First-principles data

r2SCAN+rVV10 run on Si(111) whose top-layer Si atoms each carry one H, etch step (*Si)SiH2Cl + H(g) → *Si• + SiH3Cl(g) (H• breaking the last Si-Si back bond), A = 1.15 nm² per surface cell (remark: this method missed its lab check on barriers; no saddle was found; semilocal DFT tends to lower or remove radicals' barriers) finished: activation barrier (from the start of the path) = 0.00 eV, overall barrier (largest rise from any state to a later one, desorption included) = 0.24 eV